Simulation summary

According to PBEsol, Co3NiGeSi3 (space group Amm2) has a volume of 11 Å³ per atom.

According to LDA, In₂AlGaN₄ (space group Pm) has a shear modulus (Hill average) of 80.81 GPa, a Young's modulus (Hill average) of 209.4 GPa, an energy of mixing from InGaN2 and InAlN2 in the Pmn21 structure of 1.189 meV/atom, a Poisson's ratio (Hill average) of 0.296, a Vickers hardness (empirical estimate) of 12.20 GPa and a longitudinal speed of sound in a polycrystal of 6.680 km/s.

At the r2SCAN+D3(BJ)-ATM level, the (10-10) surface of Cu2InAlO4 (space group P-3m1) (10.6 Å film) (remark: doubtful: it includes the strain energy of another functional's geometry) shows a surface energy of 0.7 J/m².

According to r2SCAN, a (110) thin film of Au₅Ag (~8 Å thick ({210} of the parent cubic lattice), outermost Au replaced by Pd) has a work function of 4.8 eV.

At the PBE level, neutral N at an interstitial site (Nᵢ) in Pt₇Cu (space group Fm-3m) (32-atom supercell) shows a density of states within about 0.4 eV of the Fermi level of 1.065 states/eV per atom.

At the HSE06 level, a Sb-on-S substitution (Sb_S) in a sheet of ordered GeSe₀.₇₅S₀.₂₅ (on 1 of 4 sublattice sites) shows a work function of 4.7 eV.

According to SevenNet-l3i5 (machine-learned potential), Fe3Ni4 (space group R3m) has a shear modulus (Hill average) of 75.69 GPa, a Young's modulus (Hill average) of 186.6 GPa, an elastic constant C11 of 249.8 GPa, an elastic constant C12 of 49.18 GPa, an elastic constant C13 of 39.14 GPa and an elastic constant C33 of 293.3 GPa.

According to HSE06@PBE, the (010) facet of AlBN₂ (space group Cm) (slab thickness = 4.0 Å) has a theoretical smallest direct gap of 2.479 eV.

At the PBEsol level, the (110) facet of ordered Mg₀.₅Zn₀.₅O (space group P4/mmm) (slab thickness = 4.2 Å) shows an ionization potential of 4.6 eV.

According to r2SCAN, the (110) facet of L10 PdNi (space group P4/mmm) (slab thickness = 3.8 Å) has a net moment of 0.6 μB per atom.

According to PBEsol, a (10-10) thin film of Zn (approx. thickness 11 Å, Pb instead of the outermost Zn) has a theoretical band gap of 0.0 eV.

According to r2SCAN+rVV10, the (001) facet of rock-salt YSb (space group Fm-3m) (slab thickness = 9.2 Å) (remark: doubtful: it includes the strain energy of another functional's geometry) has a surface energy of 0.7 J/m².

At the PBE level, a (110) thin film of MgO (approx. thickness 10 Å, Ni instead of the outermost Mg) shows a net moment of 0.3 μB per atom.

At the r2SCAN level, a sheet of CdI2-type MgI2 (space group P-3m1) (3 layers) shows an electron affinity of 2.5 eV.

According to r2SCAN, TiVO4 (space group Cmmm) has a density of states within about 0.2 eV of the Fermi level of 0.438 states/eV per atom, a spin polarisation near the Fermi level of 100 % and a largest spin moment on one atom of 1.039 μB.

According to r2SCAN+rVV10, the (111) surface of CuAl3 (space group Pm-3m) (4.5 Å film) (remark: doubtful) has a density of states within about 0.2 eV of the Fermi level of 0.653 states/eV per atom.